DFT results

| Formula | Case | Theory | Remark | Segregation energy from the same sort of site in bulk RuAl (negative if bound) (most stable site) [eV] |
|---|---|---|---|---|
| Cu substituting for Al at the Σ3 (112)[1-10] symmetric tilt grain boundary in CsCl-type RuAl | 1.15 solute atoms per nm² | r²SCAN | not checked against measurements; a lower, rearranged form isn't counted | -0.35 |